Computed values

r2SCAN gives V₅WMn₄ (#123) an average Bader volume of V of 11.3 Å3, an average Bader volume of W of 18.8 Å3 and an average Bader volume of Mn of 14.9 Å3.
r2SCAN gives BiSc6Se4 (Cmcm) an average Bader volume of Bi of 41.7 Å3, an average Bader volume of Sc of 13.4 Å3 and an average Bader volume of Se of 29.2 Å3.
r²SCAN+rVV10 gives Cs₂Na₂ThSe₄ (#12) an average Bader volume of Cs of 40.1 Å3, an average Bader volume of Na of 9.5 Å3, an average Bader volume of Th of 22.9 Å3 and an average Bader volume of Se of 42.7 Å3.
r2SCAN predicts that ordered ScMg₀.₅Zn₁.₅ (#164) has an average Bader volume of Sc of 12.2 Å3, an average Bader volume of Mg of 6.4 Å3 and an average Bader volume of Zn of 25.5 Å3.